We ran DLPNO-CCSD(T)/CBS//B3LYP-D4 plus ωB97M-V/SMD solvation on the breaking of the Si-N bond by HF2⁻(aq) in SiN_x modeled as the cluster SiF3-NHSiH3 (3 additional explicit H₂O, etchant at 1 mol L⁻¹, associative reaction path) (remark: this method missed its lab check; ωB97M-V's Si-N barriers are far below those from measured etch rates) and found that its Gibbs energy barrier at 25 °C (largest rise from the reactants or any minimum reached first, even off the path) is 26.6 kJ/mol and its log10 of the Eyring rate per bond in s⁻¹ (25 °C, 1 mol/L of etchant) is 8.1.